Simulation summary

[BEEF-vdW] In5PSb4 (R3m), +3% biaxial strain in the (0001) plane: computed band gap = 0.00 eV
[r²SCAN] tricalcium dinitride (P3̄m1): computed band gap = 2.23 eV [lab value: Ca3N2 (α, anti-bixbyite, Ia-3): band gap 1.55 eV]
[r²SCAN] AIS (P4̄m2): computed band gap = 0.64 eV [lab value: AgInS2 (orthorhombic): band gap 1.98 eV (bulk value)]
[PBEsol] Li₂Ba₂ZrS₅ (C2/m), under biaxial strain of +0.5% in the (001) plane: computed band gap = 0.84 eV
[HSE06] In4GaP5 (R3m): computed band gap = 1.26 eV [lab value: Ga0.2In0.8P (alloy, F-43m): band gap 1.54 eV (single crystal, 300 K, direct, absorption)]
[HSE06] Zn3Ga2Se6 (R3), -1% uniaxial strain along [0001]: computed band gap = 2.26 eV
[HSE12s] MgLuCu₃Ag (R3m), with the lattice vectors of MgScCu₃Ag: computed band gap = 0.00 eV
[HSE06] AuCuHgSnS₄ (I4̄): computed band gap = 0.42 eV
[HSE03+SOC] ordered ZnS₀.₂Te₀.₈ (R3m): computed band gap = 1.00 eV
[rMS-RPBEl] AlBSb₂ (P4̄m2): computed band gap = 0.36 eV
[HISS] Co₃MoN₄ (Pmn2₁) (remark: doubtful: it relaxed to a cell whose proportions differ from the given one's by over 8%): computed band gap = 0.00 eV
[HSE06] AgCoSe₂ (I4̄2d): computed band gap = 0.00 eV
[vdW-DF-C09] KMgCuS₂ (P2/c), sheared by +3% between the [001] and [010] axes: computed band gap = 2.51 eV
[r²SCAN] Ag₇Cu (Fm3̄m), with the lattice vectors of Pt₇Cu: computed band gap = 0.00 eV
[PBEsol] KBa2BiO5 (Immm), -3% biaxial strain in the (010) plane: computed band gap = 1.79 eV
[DSH] ZnCdOS (Cc): computed band gap = 2.26 eV
[HISS] Pt₃Ag₂Cu (P3̄m1): computed band gap = 0.00 eV
[HSE06] Nb₃C₂ (P4/mbm), with the lattice vectors of Nb₃B₂: computed band gap = 0.00 eV
[HSE06] Na₂ThAs₂ (P3̄m1), +2.4% biaxial (112̄0) strain at constant perpendicular cell length: computed band gap = 1.73 eV
[HSE06] Ta₄Mo₃ (R3̄m), with the lattice vectors of V₄Mo₃: computed band gap = 0.00 eV
[HSE06] Mg3BeTe4 (P-43m): computed band gap = 3.23 eV
[r2SCAN+SOC] InAlPAs (P3m1), -4.5% uniaxial strain along [1-100]: computed band gap = 1.29 eV
[revTPSS] WMo₂ (Fmmm): computed band gap = 0.00 eV
[HSE06] SrLa₂F₈ (C2/m): computed band gap = 8.87 eV